Calculated properties

formula & system & method & remark & result \\
\hline
β-Si3N4(0001) with 6.0 NH2 and 6.0 NH per nm² & etch step (*N)2(*NH)SiF + H2O(g) → (*N)2SiF(OH)···*NH2 (H2O adding across the Si-N back bond (to *NH); biaxially strained by +4%), 1.62 nm² cell & r2SCAN+rVV10 & charges from the smooth valence density & Σq_Bader (gas-derived atoms, TS) -0.17 e; Σq_Bader (gas-derived atoms, products adsorbed) -0.31 e \\
a-SiO2 with a surface OH coverage of 4.1 per nm² & bis(tert-butylimido)bis(dimethylamido)molybdenum adsorbed on a full inhibitor layer of bis(dimethylamino)dimethylsilane (bound by SiMe2(NMe2)2 + H* → SiC4H12N* + C2H7N; 2.1 per nm²), less one molecule per cell,, simulation cell cross-section 1.45 nm² & r2SCAN+rVV10 & one patch of a glass that a learned potential made; the reference layer relaxed to a lower form; the slab has a lower form & minimum distance between hydrogen atoms of the molecule and hydrogen atoms of the inhibitors 2.17 angstrom; height of the precursor's Mo relative to the undisturbed layer's topmost non-H atom 1.0 angstrom; q_Bader of the adsorbed molecule 0.01 e \\